Calculated properties

dried amorphous SiO2, with strained, exposed Si and 1.4 free OH per nm², Cl atom (in C3H7Cl2Si; bonded to Si; accepting an H bond from O; one of 2 alike) of reacted Si(nPr)Cl3 (split into C3H7Cl2Si (on O) and Cl (on Si)), coverage 0.69 per nm²; HSE06 ΔSCF on r2SCAN+rVV10 geometries (remark: not checked against measurements; one small patch, and a learned potential made the glass; the surface is metastable, as it has a lower form; other products may be lower); core-level Cl 2p3/2 binding-energy shift (relative to Cl bonded to Si in gaseous Si(nPr)Cl3) -0.41 eV
HfO2 (amorphous, 6.7 surface OH per nm²), Cl atom (bonded to Si; accepting an H bond from O; one of 3 alike) of intact adsorbed SiCl4, at a coverage of 0.84/nm²; r2SCAN ΔSCF on r2SCAN+rVV10 geometries (remark: not checked against measurements; one small patch, and a learned potential made the glass; at best metastable, as a reacted form is lower); Cl 2p3/2 BE shift (reference: Cl attached to Si in SiCl4 vapor) -3.79 eV; initial-state component of the Cl 2p3/2 binding energy shift with respect to Cl bound to Si in gaseous SiCl4 -2.42 eV; core-hole screening part of the Cl 2p3/2 CLS relative to Cl bonded to Si in an isolated SiCl4 molecule -1.37 eV
bare RuAl(110), Cl atom (in Cl2Si; bonded to Si, and to Ru of the surface) of reacted SiCl4 (split into Cl2Si (on Ru) and 2 × Cl (on Al and Ru)), coverage 1.00 per nm²; PBEsol ΔSCF on r2SCAN+rVV10 geometries (remark: not checked against measurements; other products may be lower); Cl 2p3/2 core-level shift (CLS) from Cl bound to Si in gas-phase SiCl4 after conversion to the vacuum scale by adding the adsorbate-free surface's work function -2.58 eV
O-precovered Ru(0001) (0.25 ML, hcp sites, 2×2), Cl atom (in ClHSi; bonded to Si, and to Ru of the surface) of reacted SiH3Cl (split into ClHSi (on O and Ru) and 2 × H (on Ru)), at a coverage of 0.99/nm²; r2SCAN ΔSCF on r2SCAN+rVV10 geometries (remark: not checked against measurements; other products may be lower); Cl 2p3/2 core-level shift (CLS) from Cl bound to Si in gas-phase SiH3Cl after conversion to the vacuum scale by adding the adsorbate-free surface's work function -2.11 eV; initial-state contribution to the chlorine 2p3/2 chemical shift from chlorine bonded to silicon in SiH3Cl vapour, corrected by adding the adsorbate-free substrate's work function 0.96 eV; Cl 2p3/2 core-level shift minus its initial-state part, both relative to Cl bonded to Si in gas-phase SiH3Cl and with the adsorbate-free surface work function added -3.07 eV
α-Al2O3 (0001) (hydroxylated, bridging OH: 15.3 nm⁻²), Cl atom (in Cl3Zr; bonded to Zr; accepting an H bond from O; Cl-Zr 2.46 Å) of the adsorbed product of the step O-H* + ZrCl4 → O-ZrCl3* + HCl, at a coverage of 0.73/nm²; HSE06 ΔSCF on r2SCAN+rVV10 geometries (remark: not checked against measurements; the product may have lower forms); Cl 2p3/2 BE shift (reference: Cl attached to Zr in ZrCl4 vapor) -3.64 eV
NH2- and NH-covered beta-phase Si3N4(0001) (6.0 and 6.0 per nm², respectively), Cl atom (in ClH4HfN2; bonded to Hf; accepting an H bond from N) of the adsorbed product of the step N-HfCl2(NH2)* + NH3 → N-HfCl(NH2)2* + HCl (earlier: HfCl4 binds at N-H and loses Cl as HCl, then NH3 replaces the grafted group's Cl with NH2, releasing HCl), at a coverage of 0.67/nm²; HSE06 ΔSCF on r2SCAN+rVV10 geometries (remark: not checked against measurements; the product may have lower forms); Cl 2p3/2 BE shift (reference: Cl attached to Hf in HfCl4 vapor) -4.51 eV
adsorbate-free Mo(110), Cl atom (bonded to 3 Mo of the surface; one of 3 alike) of reacted SiCl4 (split into ClSi (on Mo) and 3 × Cl (on Mo)), at a coverage of 0.89/nm²; r2SCAN ΔSCF on r2SCAN+rVV10 geometries (remark: not checked against measurements; other products may be lower); Cl 2p3/2 core-level shift (CLS) from Cl bound to Si in gas-phase SiCl4 after conversion to the vacuum scale by adding the adsorbate-free surface's work function -2.81 eV; initial-state contribution to the chlorine 2p3/2 chemical shift from chlorine bonded to silicon in SiCl4 vapour, corrected by adding the adsorbate-free substrate's work function 0.42 eV; Cl 2p3/2 core-level shift minus its initial-state part, both relative to Cl bonded to Si in gas-phase SiCl4 and with the adsorbate-free surface work function added -3.23 eV
adsorbate-free Cu(111), Cl atom (in ClH2Si; bonded to Si) of reacted SiH3Cl (split into ClH2Si (on Cu) and H (on Cu)), at a coverage of 1.14/nm²; RPBE ΔSCF on r2SCAN+rVV10 geometries (remark: not checked against measurements; other products may be lower); Cl 2p3/2 core-level shift (CLS) from Cl bound to Si in gas-phase SiH3Cl after conversion to the vacuum scale by adding the adsorbate-free surface's work function -2.71 eV
adsorbate-free W(110), Cl atom (bonded to 3 W of the surface; one of 2 alike) of the adsorbed product of the step MoO2Cl* → MoO2* + Cl* (earlier: MoO2Cl2 dissociates at its bond to Cl), at a coverage of 0.88/nm²; r2SCAN ΔSCF on r2SCAN+rVV10 geometries (remark: not checked against measurements; the product may have lower forms); Cl 2p3/2 core-level shift (CLS) from Cl bound to Mo in gas-phase MoO2Cl2 after conversion to the vacuum scale by adding the adsorbate-free surface's work function -2.00 eV; initial-state contribution to the chlorine 2p3/2 chemical shift from chlorine bonded to molybdenum in MoO2Cl2 vapour, corrected by adding the adsorbate-free substrate's work function 0.86 eV; Cl 2p3/2 core-level shift minus its initial-state part, both relative to Cl bonded to Mo in gas-phase MoO2Cl2 and with the adsorbate-free surface work function added -2.86 eV
amorphous InGaZnO4 with 6.9 OH per nm², Cl atom (bonded to Ga of the surface; accepting an H bond from O) of reacted TaCl5 (split into Cl4Ta (on In and O) and Cl (on Ga)), coverage 0.86 per nm²; r2SCAN ΔSCF on r2SCAN+rVV10 geometries (remark: not checked against measurements; one small patch, and a learned potential made the glass; the surface is metastable, as it has a lower form; other products may be lower); Cl 2p3/2 CLS w.r.t. site-averaged Ta-bound Cl in TaCl5(g) -3.08 eV; initial-state part of the Cl 2p3/2 shift (relative to Cl bonded to Ta in gaseous TaCl5, the mean over its unlike such atoms) -2.18 eV; final-state (screening) part of the Cl 2p3/2 shift (relative to Cl bonded to Ta in gaseous TaCl5, the mean over its unlike such atoms) -0.90 eV
Si(100)-(2×1), with one H on each dimer atom, Cl atom (bonded to In; one of 3 alike) of intact adsorbed InCl3, coverage 0.85 per nm²; PBEsol ΔSCF on r2SCAN+rVV10 geometries (remark: not checked against measurements; at best metastable, as a reacted form is lower); Cl 2p3/2 BE shift (reference: Cl attached to In in InCl3 vapor) -2.41 eV
adsorbate-free Ir(111), Cl atom (in CH3Cl2Si; bonded to Si) of reacted SiMeCl3 (split into CH3Cl2Si (on Ir) and Cl (on Ir)), at a coverage of 0.98/nm²; r2SCAN ΔSCF on r2SCAN+rVV10 geometries (remark: not checked against measurements; other products may be lower); core-level Cl 2p3/2 binding-energy shift (relative to Cl bonded to Si in gaseous SiMeCl3, after adding the adsorbate-free surface's work function) -1.99 eV; initial-state part of the Cl 2p3/2 shift (relative to Cl bonded to Si in gaseous SiMeCl3, after adding the adsorbate-free surface's work function) 0.23 eV; final-state (screening) part of the Cl 2p3/2 shift (relative to Cl bonded to Si in gaseous SiMeCl3, after adding the adsorbate-free surface's work function) -2.22 eV
clean (101)-oriented anatase-type TiO2 surface, Cl atom (bonded to Ti of the surface) of reacted SiMe3Cl (split into C3H9Si (on O) and Cl (on Ti)), at a coverage of 0.86/nm²; r2SCAN ΔSCF on r2SCAN+rVV10 geometries (remark: not checked against measurements; other products may be lower); ΔEB(Cl 2p3/2) vs. Si-bound Cl in SiMe3Cl(g) -2.15 eV; initial-state part of the Cl 2p3/2 shift (relative to Cl bonded to Si in gaseous SiMe3Cl) -0.19 eV; final-state (screening) part of the Cl 2p3/2 shift (relative to Cl bonded to Si in gaseous SiMe3Cl) -1.96 eV
bare (-111) surface of monoclinic ZrO2, Cl atom (in ClH2Si; bonded to Si, and to Zr of the surface) of reacted SiH2Cl2 (split into ClH2Si (on O and Zr) and Cl (on Zr)), at a coverage of 0.75/nm²; PBEsol ΔSCF on r2SCAN+rVV10 geometries (remark: not checked against measurements; other products may be lower); Cl 2p3/2 BE shift (reference: Cl attached to Si in SiH2Cl2 vapor) -1.31 eV
adsorbate-free Rh(111), Cl atom (bonded to Si, and to Rh of the surface) of intact adsorbed SiCl2, at a coverage of 1.01/nm²; RPBE ΔSCF on r2SCAN+rVV10 geometries (remark: not checked against measurements; at best metastable, as a reacted form is lower); Cl 2p3/2 core-level shift (CLS) from Cl bound to Si in gas-phase SiCl2 after conversion to the vacuum scale by adding the adsorbate-free surface's work function -2.33 eV